Calculations on Ru-site Co (Co_{Ru}) in SrRu2SiP (I4mm) (1 in 10) with DFT-HSE06 yield a N(E) within ~0.4 eV of E_F of 0.300 states/eV per atom.

Calculations on Ni2CuAl4 (I4/mmm) with BEEF-vdW yield a N(E) within ~0.4 eV of E_F of 0.398 states/eV per atom.

With rMS-RPBEl, we obtain for HfRh2Cu (P4/mmm) a N(E) within ~0.4 eV of E_F of 0.831 states/eV per atom.

Calculations on ordered Y3Mg0.5Zn1.5Ga (Cm) with DFT-HSE06 yield a N(E) within ~0.4 eV of E_F of 0.543 states/eV per atom and an E_mix (ref. Y3Zn2Ga and Y3Mg2Ga, both P-3m1) of -4.905 meV/atom.

With DFT-PBEsol, we obtain for Ti4VMo (Amm2) a N(E) within ~0.4 eV of E_F of 1.624 states/eV per atom and a Γ-point frequency of the computational cell's topmost phonon branch of 266.5 1/cm.

With DFT (LDA), we obtain for In substituting for Mg (next to 8 Mg and 4 Sc) in Mg5Sc4 (I4/mmm) (10% In) a N(E) within ~0.4 eV of E_F of 0.939 states/eV per atom.

With rVV10, we obtain for neutral B on the Ga site (B_{Ga}) (3-fold site) in GaB3N2P2 (Cm) (32-atom cell) a N(E) within ~0.4 eV of E_F of 0.124 states/eV per atom.

With DFT-HSE06, we obtain for Ga substituting for Al (next to 3 Mg and 6 Y) in MgYAl (P31m) (1 in 9) a N(E) within ~0.4 eV of E_F of 0.235 states/eV per atom.

Calculations on MgSc2Hf (P4/mmm) with DFT-PBEsol yield a N(E) within ~0.4 eV of E_F of 1.080 states/eV per atom.

Calculations on SrRh2Sn2 (P4/nmm) with SOGGA yield a N(E) within ~0.4 eV of E_F of 0.592 states/eV per atom.

Calculations on Si-site Zn (Zn_{Si}) in δ-FeAl3Si2 (Pbcn) (1 in 8) with BLYP (remark: doubtful: the average over energy may be far from the value at the Fermi level itself, and can even change the other way) yield a N(E) within ~0.4 eV of E_F of 0.297 states/eV per atom.

Calculations on Cu substituting for Ir in Ca3Ir4Si4 (I-42m) (1 in 12) with DFT-PBEsol yield a N(E) within ~0.4 eV of E_F of 0.334 states/eV per atom.

With HISS, we obtain for a neutral Ag vacancy in TiAgAl2 (P4mm) (32-atom cell) a N(E) within ~0.4 eV of E_F of 0.406 states/eV per atom.

Calculations on Fe substituting for Ir in Ca3Ir2Ge4 (C2/m) (1 in 8) with DFT-HSE06 yield a N(E) within ~0.4 eV of E_F of 0.328 states/eV per atom and a spin polarization ratio near the Fermi energy of 1.10 %.

With r²SCAN+SOC, we obtain for a neutral Zr monovacancy (v_{Zr}) (11-fold site) in Zr6VSb2 (P31m) (27-atom cell) (remark: doubtful: the average over energy may be far from the value at the Fermi level itself, and can even change the other way) a N(E) within ~0.4 eV of E_F of 0.870 states/eV per atom.

Calculations on a neutral Nb-on-Ta antisite (next to 6 P) in Ta3Nb3As2P4 (Imm2) (48-atom cell) with HSEsol yield a N(E) within ~0.4 eV of E_F of 0.133 states/eV per atom.